Simulation summary

compound & space group & case & experimental value & theory & result \\
\hline
Pt2TiS2Se4 & #156 & Se_Pt^0 center (next to 3 S and 3 Se), 36-atom supercell & - & PBE+D3(BJ) & average outward movement of the atoms coordinating the defect site 0.124 Å; largest displacement magnitude among host-lattice atoms 0.153 Å \\
(11-20)-oriented BP surface & #166 & 6.4 Å thick film & - & r2SCAN+D3(BJ)-ATM & conduction band minimum below the vacuum level 4.78 eV \\
(010)-oriented NbTaO5 surface & #8 & 5.8 Å thick film & - & AM05 & theoretical Eg^dir 2.421 eV \\
rutile VO2 & - & - & VO2 (P21/c): band gap 0.6 eV (298 K) & AM05 & theoretical energy band gap 0.00 eV \\